DFT results

r2SCAN meta-GGA predicts that a (20$\bar{3}$) slab of Ta$_4$Nb$_4$Ru [#12] has a surface energy per unit area of 2.8 J/m2.

r2SCAN meta-GGA gives the (21-31) surface of LuRu3B2 [P6/mmm] a surface energy per unit area of 2.4 J/m2.

r2SCAN meta-GGA gives a (01$\bar{1}$8) slab of Zr$_5$Pb$_2$C$_3$ [#166] a surface energy per unit area of 1.7 J/m2.

r2SCAN meta-GGA gives a (10$\bar{1}$2) slab of Hf$_5$Ge$_3$ [#193] a surface energy per unit area of 1.9 J/m2.

r2SCAN+rVV10 gives a (110) slab of Ta$_3$Sb [#223] a surface energy per unit area of 2.4 J/m2.

r2SCAN meta-GGA gives a (10$\bar{1}$0) slab of Ti$_2$Rh$_3$Cu [#164] a surface energy per unit area of 2.4 J/m2.

r2SCAN+rVV10 gives a (110) slab of palladium monotelluride [#84] (remark: perhaps lowered by a distortion) a surface energy per unit area of 0.7 J/m2.

r2SCAN meta-GGA predicts that a (103) slab of ordered inverse spinel dizinc stannate [#91] (remark: may be polar) has a surface energy per unit area of 1.4 J/m2.

RPBE predicts that a (211) slab of B2 FeCo [#221] has a surface energy per unit area of 2.3 J/m2.

r2SCAN meta-GGA gives a (010) slab of AgPTe [#62] (remark: perhaps lowered by a distortion) a surface energy per unit area of 0.1 J/m2.

r2SCAN meta-GGA predicts that the (023) surface of MgSnO3 [Cmcm] (remark: perhaps lowered by a distortion) has a surface energy per unit area of 1.3 J/m2.

r2SCAN meta-GGA predicts that the (015) surface of Mg6Pb2Si [Immm] has a surface energy per unit area of 0.6 J/m2.

r2SCAN meta-GGA predicts that a (001) slab of Sc$_2$Co$_5$B$_4$ [#69] (no spin) has a surface energy per unit area of 2.8 J/m2.

r2SCAN+rVV10 predicts that a (201) slab of L-antimony(III) oxide fluoride has a surface energy per unit area of 0.3 J/m2.

r2SCAN meta-GGA gives a (001) slab of Hf$_3$AlN [#63] a surface energy per unit area of 2.1 J/m2.

r2SCAN meta-GGA predicts that the (112) surface of ScAg2Sn [P4/mmm] has a surface energy per unit area of 1.0 J/m2.